First-principles data

When IrAl3 [Pnma] is calculated with HSE06, the mean density of states in a window of roughly ±0.4 eV centred on E$_{F}$ is 0.191 states/eV per atom.

When hexagonal HfNiGa [P-62m] is calculated with r2SCAN, the mean density of states in a window of roughly ±0.4 eV centred on E$_{F}$ is 0.350 states/eV per atom.

When Ni3PtTiSi3 [Cmm2] is calculated with HSE03, the mean density of states in a window of roughly ±0.4 eV centred on E$_{F}$ is 0.338 states/eV per atom.

When monoclinic Nb$_{5}$Te [C2/m] is calculated with mBEEF, the mean density of states in a window of roughly ±0.4 eV centred on E$_{F}$ is 0.741 states/eV per atom.

When Ir [I4/mmm] is calculated with r2SCAN, the mean density of states in a window of roughly ±0.4 eV centred on E$_{F}$ is 0.919 states/eV per atom.

When cubic Ta$_{12}$Ir$_{3}$Rh [Fm-3] is calculated with r2SCAN, the mean density of states in a window of roughly ±0.4 eV centred on E$_{F}$ is 0.509 states/eV per atom and the mixing enthalpy with respect to Pm-3n Ta$_{3}$Ir and Pm-3n Ta$_{3}$Rh is 0.267 meV atom⁻¹.

When the point defect Pb$_\text{Pt}$ in monoclinic Ru$_{3}$PtPd$_{2}$Si$_{3}$ [Pm] (sublattice concentration 1/4) is calculated with HSE06, the mean density of states in a window of roughly ±0.4 eV centred on E$_{F}$ is 0.432 states/eV per atom.

We ran LDA on the point defect Ti$_\text{Sb}$ (q = 0) (next to 10 Ti) in monoclinic Ti$_{10}$PdSb$_{5}$ [C2] (32-site supercell) and found that its mean density of states in a window of roughly ±0.4 eV centred on E$_{F}$ is 1.091 states/eV per atom.

When monoclinic Co$_{3}$Ni$_{5}$Ge$_{8}$ [Pm] is calculated with HSE12, the mean density of states in a window of roughly ±0.4 eV centred on E$_{F}$ is 0.196 states/eV per atom.

When In substituting for Si in LaCu2GeSi [I4mm] (1 in 5) is calculated with r2SCAN+rVV10, the mean density of states in a window of roughly ±0.4 eV centred on E$_{F}$ is 0.303 states/eV per atom.

When Ir5RhAl6 [Cmmm] is calculated with MS0, the mean density of states in a window of roughly ±0.4 eV centred on E$_{F}$ is 0.309 states/eV per atom.

We ran r2SCAN on a neutral Se vacancy (site 2 of 3) in Y6CSe5 [C2/m] (36-atom cell) and found that its mean density of states in a window of roughly ±0.4 eV centred on E$_{F}$ is 0.420 states/eV per atom.

When the point defect Sn$_\text{V}$ in hexagonal Zr$_{2}$VFe$_{3}$ [P6$_{3}$/mmc] (sublattice concentration 1/6) is calculated with PBEsol, the mean density of states in a window of roughly ±0.4 eV centred on E$_{F}$ is 1.086 states/eV per atom, the spin polarization P close to the Fermi level is -14.57 %, the net spin magnetisation per cell is 15.52 μ_B and the highest spin magnetic moment among all atomic sites is 1.313 μ_B.

When the point defect As$_\text{S}$ (site 4 of 4) in orthorhombic TaW$_{3}$S$_{8}$ [Imm2] (sublattice concentration 1/16) is calculated with rVV10, the mean density of states in a window of roughly ±0.4 eV centred on E$_{F}$ is 0.300 states/eV per atom.

We ran r2SCAN on the point defect Cd$_\text{Ca}$ in tetragonal SrCa$_{2}$Zn$_{2}$ [P4/mbm] (12.5% Cd substitution) and found that its mean density of states in a window of roughly ±0.4 eV centred on E$_{F}$ is 0.699 states/eV per atom.

When the point defect Hg$_\text{Ag}$ in tetragonal Cr$_{2}$AgS$_{4}$ [I4$_{1}$/amd] (sublattice concentration 1/4) is calculated with PBEsol, the mean density of states in a window of roughly ±0.4 eV centred on E$_{F}$ is 0.396 states/eV per atom, the spin polarization P close to the Fermi level is 83.61 %, the net spin magnetisation per cell is 21.07 μ_B and the highest spin magnetic moment among all atomic sites is 2.624 μ_B.

We ran TM on the point defect V$_\text{Pd}$ (q = 0) (next to 11 Pd and 1 Si) in orthorhombic Pd$_{5}$Si [Cmcm] (36-site supercell) and found that its mean density of states in a window of roughly ±0.4 eV centred on E$_{F}$ is 0.738 states/eV per atom.

We ran PBEsol on the point defect V$_\text{Ba}$ (q = 0) (site 2 of 2) in hexagonal BaPdTe [P-6m2] (36-site supercell) and found that its mean density of states in a window of roughly ±0.4 eV centred on E$_{F}$ is 0.194 states/eV per atom.

When the point defect V$_\text{Pd}$ (q = 0) in monoclinic Ba$_{2}$Pd$_{6}$BSb [C2/m] (30-site supercell) is calculated with HSE12s (remark: doubtful: the average over energy may be far from the value at the Fermi level itself, and can even change the other way), the mean density of states in a window of roughly ±0.4 eV centred on E$_{F}$ is 0.381 states/eV per atom.

When monoclinic La$_{5}$PbSiO$_{12}$ [C2] is calculated with HSE06, the mean density of states in a window of roughly ±0.4 eV centred on E$_{F}$ is 0.352 states/eV per atom.

When the point defect Cu$_\text{Rh}$ in trigonal Mg$_{6}$Rh$_{2}$Pt [P-3m1] (sublattice concentration 1/8) is calculated with HSE06, the mean density of states in a window of roughly ±0.4 eV centred on E$_{F}$ is 0.297 states/eV per atom.

We ran PBEsol on orthorhombic Co$_{13}$Ni$_{3}$ [Amm2] and found that its mean density of states in a window of roughly ±0.4 eV centred on E$_{F}$ is 0.957 states/eV per atom, its spin polarization P close to the Fermi level is -55.77 % and its highest spin magnetic moment among all atomic sites is 1.666 μ_B.

We ran r2SCAN on the point defect Li$_\text{Ag}$ in tetragonal Y$_{2}$AgSn [P4/mmm] (sublattice concentration 1/8) and found that its mean density of states in a window of roughly ±0.4 eV centred on E$_{F}$ is 0.705 states/eV per atom.

When Pb substituting for Nb in NbRh [P4/mmm] (1 in 16) is calculated with PBEsol, the mean density of states in a window of roughly ±0.4 eV centred on E$_{F}$ is 0.800 states/eV per atom.

When cubic Ta$_{4}$Ni$_{3}$PtSi$_{4}$ [P-43m] is calculated with r2SCAN, the mean density of states in a window of roughly ±0.4 eV centred on E$_{F}$ is 0.771 states/eV per atom and the mixing enthalpy with respect to F-43m TaPtSi and F-43m TaNiSi is -6.247 meV atom⁻¹.

We ran optPBE-vdW on BaAgBi [P-6m2] and found that its mean density of states in a window of roughly ±0.4 eV centred on E$_{F}$ is 0.215 states/eV per atom.

When a neutral H interstitial in RuCoPbO6 [P312] (27-atom cell) is calculated with r2SCAN+rVV10, the mean density of states in a window of roughly ±0.4 eV centred on E$_{F}$ is 0.358 states/eV per atom, the spin polarization P close to the Fermi level is 39.00 %, the net spin magnetisation per cell is 5.05 μ_B and the highest spin magnetic moment among all atomic sites is 1.189 μ_B.

When the point defect H$_\text{N}$ (next to 3 Hf and 3 Zr) in rhombohedral Hf$_{2}$ZrN$_{2}$ [R3m] (sublattice concentration 1/14) is calculated with rev-vdW-DF2, the mean density of states in a window of roughly ±0.4 eV centred on E$_{F}$ is 0.453 states/eV per atom.

When tetragonal Pd$_{9}$CuZn$_{2}$ [P4/mmm] is calculated with r2SCAN-L, the mean density of states in a window of roughly ±0.4 eV centred on E$_{F}$ is 0.845 states/eV per atom.

When a neutral H interstitial in MgCu5 [R32] (24-atom cell) is calculated with HSE06, the mean density of states in a window of roughly ±0.4 eV centred on E$_{F}$ is 0.218 states/eV per atom.

We ran HSE06 on NiCuAl4 [P-3m1] and found that its mean density of states in a window of roughly ±0.4 eV centred on E$_{F}$ is 0.271 states/eV per atom.

When trigonal GaB$_{5}$P$_{6}$ [P3m1] is calculated with r2SCAN, the mean density of states in a window of roughly ±0.4 eV centred on E$_{F}$ is 0.074 states/eV per atom.